Calculated properties

With r²SCAN+rVV10//rev-vdW-DF2, we obtain for CH₃CH(CH₃)OH* → CH₃CH(CH₂)OH* + H* on Cp-precovered Ir(111) (1.9 Cp/nm²) (lateral cell area: 1.61 nm²) (remark: the same calculation in rev-vdW-DF2 missed its lab check on clean surfaces' barriers; the layer has a lower arrangement that the search missed) an ETS − EIS, with the adsorbed reactant as initial state of 0.73 eV and a transition-state energy referenced to the vapour-phase reactant of -0.14 eV.